First-principles data

1. (001) MnPd4 surface (I4/m), 3.9 Å film: vdW-DF-C09 (remark: not the ground state; doubtful: it includes the strain energy of another functional's geometry) specific surface energy 2.15 J m⁻²
2. (010) ordered Ta0.5Nb0.5Ge2 surface (C2/m), 10.1 Å film: DFT-r2SCAN specific surface energy 1.99 J m⁻²
3. (10-10) CaGeSr surface (P-62m), 6.9 Å film: DFT-HSE06 (remark: doubtful: it includes the strain energy of another functional's geometry) specific surface energy 0.71 J m⁻²
4. (100) CrMo8 surface (I4/mmm), 9.3 Å film: DFT-r2SCAN specific surface energy 3.31 J m⁻²
5. La2TaN3O (Immm), (100) surface, 9.9 Å film: MACE-MPA-0 (machine-learned potential) specific surface energy 1.08 J m⁻²
6. Cd2SnGeAs4 (I-42m), (100) surface, 8.8 Å film: DFT-PBEsol specific surface energy 0.65 J m⁻²
7. (110) Cs2H6IrK surface (Fm-3m), 12.4 Å film: DFT-HSE06 specific surface energy 0.30 J m⁻²
8. SnSi3C2Ge2 (P3m1), (11-20) surface, 5.4 Å film: MACE-MPA-0 (machine-learned potential) specific surface energy 0.73 J m⁻²
9. (0001) AlAu surface (P63/mcm), 9.5 Å film: DFT-HSE06 (remark: doubtful: it includes the strain energy of another functional's geometry) specific surface energy 0.99 J m⁻²
10. Ga4N3As (Cm), (010) surface, 6.7 Å film: DFT (LDA) (remark: doubtful: it includes the strain energy of another functional's geometry) specific surface energy 0.76 J m⁻²
11. HfZrAg2 (P4mm), (110) surface, 9.7 Å film: DFT-HSE06 (remark: doubtful: it includes the strain energy of another functional's geometry) specific surface energy 1.67 J m⁻²
12. (110) FePt5Zn4 surface (P4/mmm), 6.0 Å film: DFT-r2SCAN specific surface energy 1.83 J m⁻²
13. (110) CoMgRhSi surface (F-43m), 4.1 Å film: DFT (LDA) (remark: doubtful: it includes the strain energy of another functional's geometry) specific surface energy 1.60 J m⁻²
14. (10-10) wurtzite cadmium(II) selenide surface, 11.2 Å film: DFT-PBEsol specific surface energy 0.30 J m⁻²
15. Pt5In2 (Cccm), (110) surface, 11.9 Å film: DFT-r2SCAN specific surface energy 1.33 J m⁻²
16. (100) CaGa2Mg5 surface (Immm), 10.1 Å film: DFT-PBEsol specific surface energy 0.82 J m⁻²